compound; case; theory; remark; average adatom–adatom binding energy per atom of the cluster, isolated-adatom reference (positive = attractive) [eV]; E_bind per atom, free-atom reference (positive = stable) [eV]; splitting energy into 2-atom + 2-atom adsorbed clusters [eV]
Sb_4 cluster on monolayer WS2; minimum-energy configuration found, non-reacted with the surface; HSE06+D3(BJ)//r²SCAN+rVV10; the same calculation in r2SCAN+rVV10 missed its lab check; 2.12; 2.57; 3.29